DFT results

## aqueous [LaF2(OH)(H2O)5] complex, distorted square antiprismatic, singlet
ωB97M-V/SMD//B3LYP-D4 with no outer waters results
La–F Wiberg bond index: 0.53
WBO(La–OH): 0.32
lowest La–OH2 Wiberg bond index: 0.14
max Wiberg BO for La–aqua bonds: 0.24